[HSE06] sapphire (Al₂O₃), substitutional Pd impurity at the Al site, in its lowest form at each charge (remark: not checked against measurements): relaxation volume of the defect with charge -1, electron chemical potential at the VBM = 10.7 Å³, relaxation volume in charge state -1 with the Fermi level at the conduction band minimum = 2.5 Å³
[RPBE] fcc Ni, substitutional Ru (remark: this method missed its lab check): defect relaxation volume = 3.8 Å³, dE_f/dε for biaxial strain in the (111) plane, tension positive = -60 meV/%, strain coefficient of the formation energy for uniaxial stress along [100], tension positive = -12 meV/%
[DD-r²SCAN] diamond (C), substitutional Ag, in its lowest form at each charge (remark: the spin is unsure): relaxation volume of the defect with charge +1, electron chemical potential at the VBM = 13.4 Å³, relaxation volume in charge state +1 with the Fermi level at the conduction band minimum = 14.2 Å³, change in formation energy per unit tensile biaxial strain in the (001) plane for charge state +1 with the Fermi level at the valence band maximum = -699 meV/%, strain sensitivity of the defect formation energy under [110] uniaxial tensile stress, signed minimum over orientations (q = +1, Fermi level at VBM) = -394 meV/%, maximum strain derivative of the defect formation energy over orientations, uniaxial tension along [110], charge state +1, Fermi level at the VBM = -297 meV/%
[PBEsol] body-centered cubic Nb, Mo-vacancy complex (Mo_Nb–V_Nb), in the lowest form on its migration path (remark: a rival form or path lies close; this method missed its lab check): defect relaxation volume = -10.3 Å³
[HSE06] diamond cubic Si [Fd-3m], interstitial Si, in its lowest form at each charge: relaxation volume of the defect with charge +2, electron chemical potential at the VBM = 12.5 Å³, relaxation volume in charge state +2 with the Fermi level at the conduction band minimum = 6.8 Å³, change in formation energy per unit tensile biaxial strain in the (001) plane for charge state +2 with the Fermi level at the valence band maximum = -96 meV/%, linear coefficient of E_f(ε) for uniaxial stress in the [110] direction, ε > 0 in tension, charge state +2, ε_F at the VBM = -45 meV/%
[r2SCAN] HfZrO4 [Pc], Ti on Hf's site next to interstitial H, an ordered alloy, in its lowest form at each charge (remark: not checked against measurements): relaxation volume of the defect with charge +1, electron chemical potential at the VBM = -3.3 Å³, relaxation volume in charge state +1 with the Fermi level at the conduction band minimum = -1.2 Å³, change in formation energy per unit tensile biaxial strain in the (001) plane for charge state +1 with the Fermi level at the valence band maximum = 66 meV/%, linear coefficient of E_f(ε) for uniaxial stress in the [100] direction, ε > 0 in tension, charge state +1, ε_F at the VBM = -4 meV/%
[RPBE] Rh [Fm-3m], Mg on Rh's site next to a vacancy of Rh, in the lowest form on its migration path (remark: the same calculation in PBEsol missed its lab check): defect relaxation volume = -2.2 Å³
[HSE06] zinc-blende SiGe [F-43m], Hg on Si's site, an ordered alloy, in its lowest form at each charge (remark: not checked against measurements): relaxation volume of the defect with charge -2, electron chemical potential at the VBM = 11.6 Å³, relaxation volume in charge state -2 with the Fermi level at the conduction band minimum = 17.2 Å³, change in formation energy per unit tensile biaxial strain in the (001) plane for charge state -2 with the Fermi level at the valence band maximum = -80 meV/%, linear coefficient of E_f(ε) for uniaxial stress in the [110] direction, ε > 0 in tension, charge state -2, ε_F at the VBM = -38 meV/%
[r2SCAN] 4H-SiC [P63mc], B on C's site next to O on C's site, in its lowest form at each charge (remark: not checked against measurements): relaxation volume of the defect with charge -1, electron chemical potential at the VBM = 7.9 Å³, relaxation volume in charge state -1 with the Fermi level at the conduction band minimum = 7.5 Å³, change in formation energy per unit tensile biaxial strain in the (001) plane for charge state -1 with the Fermi level at the valence band maximum = -126 meV/%, strain sensitivity of the defect formation energy under [100] uniaxial tensile stress, signed minimum over orientations (q = -1, Fermi level at VBM) = -130 meV/%, maximum strain derivative of the defect formation energy over orientations, uniaxial tension along [100], charge state -1, Fermi level at the VBM = 102 meV/%
[HSE06] wurtzite GaN [P6₃mc, No. 186], B-O pair (B_Ga–O_N), in its lowest form at each charge (remark: not checked against measurements): relaxation volume of the defect with charge +1, electron chemical potential at the VBM = -8.4 Å³, relaxation volume in charge state +1 with the Fermi level at the conduction band minimum = -2.3 Å³, change in formation energy per unit tensile biaxial strain in the (001) plane for charge state +1 with the Fermi level at the valence band maximum = 79 meV/%, strain sensitivity of the defect formation energy under [100] uniaxial tensile stress, signed minimum over orientations (q = +1, Fermi level at VBM) = -12 meV/%, maximum strain derivative of the defect formation energy over orientations, uniaxial tension along [100], charge state +1, Fermi level at the VBM = 104 meV/%
[r2SCAN] fcc Cu, Mo-vacancy complex (Mo_Cu–V_Cu), in the lowest form on its migration path (remark: a rival form or path lies close; the same calculation in PBEsol missed its lab check): defect relaxation volume = 1.5 Å³
[HSEsol] alpha-quartz SiO₂, substitutional Al impurity at the Si site, in its lowest form at each charge (remark: not checked against measurements): relaxation volume of the defect with charge +1, electron chemical potential at the VBM = 9.3 Å³, relaxation volume in charge state +1 with the Fermi level at the conduction band minimum = 25.9 Å³
[r2SCAN] CaF2-type CoSi₂, substitutional Cd impurity at the Co site (remark: not checked against measurements): defect relaxation volume = 16.0 Å³, dE_f/dε for biaxial strain in the (001) plane, tension positive = -157 meV/%, strain coefficient of the formation energy for uniaxial stress along [100], tension positive = -49 meV/%
[DD-r²SCAN] zinc-blende InP [F-43m], Ti on In's site, in its lowest form at each charge: relaxation volume in charge state 0 = -5.3 Å³, lower bound over defect orientations of the formation energy change per unit tensile biaxial strain in the (001) plane, defect charge 0 = 13 meV/%, upper bound over defect orientations of the formation energy change per unit tensile biaxial strain in the (001) plane, defect charge 0 = 38 meV/%, minimum ∂E_form/∂ε over orientations, uniaxial tension along [110] with lateral relaxation, charge state 0 = 7 meV/%, strain sensitivity of the defect formation energy under [110] uniaxial tensile stress, signed maximum over orientations (q = 0) = 19 meV/%
[r²SCAN (VASP)] Au [Fm3̄m, No. 225], substitutional Zr on the Au site at the (111) intrinsic stacking fault: defect relaxation volume away from the fault, in the bulk-like region = 3.6 Å³
[r2SCAN] zincblende GaAs [F4̄3m, No. 216], O in an interstitial position, in its lowest form at each charge: relaxation volume in charge state 0 = 13.3 Å³, lower bound over defect orientations of the formation energy change per unit tensile biaxial strain in the (001) plane, defect charge 0 = -73 meV/%, upper bound over defect orientations of the formation energy change per unit tensile biaxial strain in the (001) plane, defect charge 0 = -64 meV/%, minimum ∂E_form/∂ε over orientations, uniaxial tension along [110] with lateral relaxation, charge state 0 = -71 meV/%, strain sensitivity of the defect formation energy under [110] uniaxial tensile stress, signed maximum over orientations (q = 0) = 3 meV/%